DFT results

Within r2SCAN meta-GGA, a Zn atom (bonded to 4 O; 3.09 Å from the defect) at interstitial H (charge -1; as H on metal; nearest metals Zn at 1.6 Å, Zn at 1.7 Å, Zn at 2.9 Å, Zn at 3.1 Å and In at 3.3 Å) in a-InGaZnO$_4$ (low density, 5.53 g/cc) (remark: such values missed their lab check; a learned potential made the glass; usually not the lowest form at this charge) is found to have a quadrupole coupling C_Q of ⁶⁷Zn of 22.1 MHz and a field-gradient asymmetry η of 0.77.